* monoclinic AuMg<sub>11</sub>Ba (C2/m): r2SCAN modulus of rigidity (G) 21.1 GPa, Young's modulus 53.5 GPa, Poisson coefficient 0.27, mass per unit volume 3.18 g/cm^3, K 38.6 GPa, universal anisotropy index (5G_V/G<sub>R</sub> + K<sub>V</sub>/K<sub>R</sub> − 6) 0.94
* tetragonal In<sub>5</sub>MgSc<sub>4</sub> (P4/mmm): r2SCAN largest on-site spin moment (sphere-integrated) 0.42 Bohr magnetons
* orthorhombic Al<sub>4</sub>AuIrSr<sub>2</sub> (Amm2): r2SCAN density of states at the Fermi level with spin-orbit coupling 0.44 per eV per atom
* BaPtSi (P213): r2SCAN 450 nm reflectance 48 %, 550 nm reflectance 47 %, 633 nm reflectance 42 %, 650 nm reflectance 42 %
* monoclinic Sn<sub>5</sub>Pd<sub>4</sub>Mg (C2/m), Sn-119 Mossbauer data: r2SCAN mean isomer shift δ with respect to CaSnO<sub>3</sub> or SnO<sub>2</sub> 2.08 mm/s
* monoclinic HgCuRbSe<sub>2</sub> (P2/c): r2SCAN+rVV10 avg. Bader vol. (Rb) 28.5 Å3, avg. Bader vol. (Cu) 17.7 Å3, avg. Bader vol. (Hg) 23.6 Å3, avg. Bader vol. (Se) 33.4 Å3
* tetragonal GaCo<sub>8</sub> (I4/mmm): r2SCAN local magnetic moment on Ga -0.06 Bohr magnetons
* tetragonal MnTl<sub>2</sub>GeSe<sub>4</sub> (I-42m): r2SCAN+rVV10 electron effective mass m<sub>n</sub>* (density of states) 0.41 m₀, conduction-band effective DOS at room temperature 6.5e+18 cm⁻³, E(next same-spin CB) − E(lowest CB) 1.13 eV, hole effective mass 0.78 m₀, hole DOS effective mass 1.1 m₀, N<sub>v</sub> at room temperature 3e+19 cm⁻³
* monoclinic Zn<sub>6</sub>RuMg<sub>2</sub> (C2/m): r2SCAN Ru 4d partial density of states at the Fermi level per eV per Ru atom 0.60, Zn 3d partial density of states at the Fermi level per eV per Zn atom 0.007
* tetragonal ordered SrBr<sub>1.6</sub>Cl<sub>0.4</sub> (P4/n): r2SCAN+rVV10 formation energy relative to the convex hull 0.0 meV/atom, E<sub>coh</sub> 4.15 eV atom⁻¹, mass per unit volume 4.20 g/cm^3
* orthorhombic CrAsS (Pca2<sub>1</sub>): HSE06 calculated minimum direct band gap 2.19 eV
* rhombohedral ordered Ba<sub>3</sub>As<sub>0.5</sub>P<sub>1.5</sub> (R3): r2SCAN+rVV10 Ba 5p PDOS per atom integrated over occupied states 6.0, occupied Ba 5p band centre relative to the VBM -12.92 eV, As 4s PDOS per atom integrated over occupied states 1.8, occupied As 4s band centre relative to the VBM -8.57 eV, As 4p PDOS per atom integrated over occupied states 5.0, occupied As 4p band centre relative to the VBM -0.58 eV